DFT results

Crystal & Space group & System & Method & Remark & Result \\
\hline
amorphous Ta$_2$O$_5$ with 4.7 OH/nm² & - & full inhibitor layer of trimethoxy(propyl)silane (bound by Si(nPr)(OMe)3 + H* → SiC5H13O2* + CH4O), 1.27 nm² cell, 1.6 molecules per nm² & r2SCAN+rVV10 & one patch of a glass that a learned potential made; the slab has a lower form & average Si-O distance in the surface bonds 1.62 Å; mean Bader (QTAIM) charge of a molecule's largest adsorbed fragment 0.87 e; Δμ per cell vs. the uninhibited surface (positive for positive end outward) -0.06 e Å \\
gas-phase reaction AlH3(NMe3) + HF → AlH2F(NMe3) + H2 & - & - & transition-state theory on CCSD(T)//PBE0-D3(BJ) & not checked against measurements; the reactants first form a complex; the barrier from the reactants' complex may be much higher & log10 of the rate per molecule in s⁻¹ at a co-reactant partial pressure of 100 Pa and 200 °C 2.5; log10 of the rate per molecule in s⁻¹ at a co-reactant partial pressure of 100 Pa and 300 °C 2.6; log10 of the rate per molecule in s⁻¹ at a co-reactant partial pressure of 100 Pa and 400 °C 2.6 \\
reaction Ru(CH3CH)Cp(CO)2* → RuCp(CO)2* + CH3CH* on Ru(0001) & - & - & r2SCAN+rVV10//rev-vdW-DF2 & the same calculation in rev-vdW-DF2 missed its lab check; the barrier may be too low, as DFT didn't follow the whole path & reaction barrier measured from the adsorbed reactant 0.04 eV \\
gas-phase reaction Cu(OEt) → CuH + MeCHO & - & - & CCSD(T)//PBE0-D3(BJ) & not checked against measurements & H$_{TS}$ − H$_{reactants}$ at 298 K, single step 91.8 kJ mol⁻¹ \\
thermal ALD of Al3Sc on Al/Sc-terminated Al3Sc(111) from Sc(Me-amd)Cp2, then Al(CH3CH(CH2)CH3)3 & - & doses: 10 Pa for 2 s then 100 Pa for 10 s, with 5 s purges, Me-amd: N,N'-dimethylacetamidinate & a mean-field microkinetic model on r2SCAN+rVV10//rev-vdW-DF2 (worse than guessing on published processes) & this model missed its lab check; the model has no sink for the precursor's carbon, so any that stays limits growth; no growth of Al3Sc, with solid ScN favoured; that may be false, as this functional puts deposition too far uphill & net growth per cycle of aluminum at a deposition temperature of 100 °C 0.00 atoms/nm²; net growth per cycle of scandium at a deposition temperature of 100 °C 0.00 atoms/nm² \\
IrPdB & Fdd2, no. 43 & r2SCAN structure, axes c < a < b & r2SCAN+SOC + Boltzmann transport with a constant mean free path & the same calculation in r2SCAN missed its lab check & low-field ordinary Hall constant at 295 K for a field applied along the a direction (positive if hole-like) -4.72 ×10⁻¹⁰ m³/C; low-field Hall coefficient R$_0$ for H ∥ b at T = 295 K -0.977 ×10⁻¹⁰ m³/C; weak-field ordinary Hall constant at 295 K for a c-axis field (positive if hole-like) 2.20 ×10⁻¹⁰ m³/C; orientation-averaged normal Hall coefficient at 295 K (low field, negative for n-type conduction) -1.16 ×10⁻¹⁰ m³/C \\
monoclinic zirconium(IV) oxide & - & Tc at the Zr position (TcZr), in its lowest form at each charge & DFT (r2SCAN) & the supercell may bias an open shell's anisotropy; not checked against measurements & lowest principal elastic dipole moment at charge 0 (positive sign: defect expands the lattice) -9.0 eV; middle principal value of the elastic dipole tensor P$_{ij}$ at q = 0 (positive = expands the crystal) -1.3 eV; largest eigenvalue of the defect force-dipole tensor at charge 0 (positive when the defect expands the lattice) 2.4 eV \\
gas-phase dissociative ionization e⁻ + BH2(OSiMe3) → BH2⁺ + OSiMe3 + 2 e⁻ & - & - & CCSD(T)//ωB97X-D3(BJ) & not checked against measurements & thermodynamic threshold (T = 0 K) 14.80 eV \\